DFT results

[HSE06] half-Heusler CuMgBi, at 3 gigapascals: volume per atom = 20.7 Å3/atom
[PET-MAD-S 1.6+D3(BJ) (machine-learned potential)] tantalum phosphide (space group I4₁md), -0.8% uniaxial strain parallel to [110]: volume per atom = 15.4 Å3/atom
[WC] Rb2KInBr4 (space group P2/m), +2% uniaxial strain along [001]: volume per atom = 38.0 Å3/atom
[HSE06] GeC (space group Iba2): volume per atom = 11.4 Å3/atom
[PBEsol] ordered Ga₀.₅Al₀.₂₅In₀.₂₅As₀.₇₅Sb₀.₂₅ (space group Cm), -1% equibiaxial strain in (100): volume per atom = 25.0 Å3/atom
[MACE-MPA-0 (machine-learned potential)] Ba2AuP (space group Fm-3m), +0.75% biaxial strain in the (111) plane: volume per atom = 31.7 Å3/atom
[r2SCAN] Cr₇Ge (space group Pm3̄), +0.5% equibiaxial strain in (001): volume per atom = 11.7 Å3/atom
[r²SCAN+SOC] Hf₃Pd (space group P4/mmm): volume per atom = 19.9 Å3/atom